AgPbO2 (R-3m) was studied in r²SCAN, from the Fermi surface, where its mean plasma energy ħω_p equals 4.02 eV.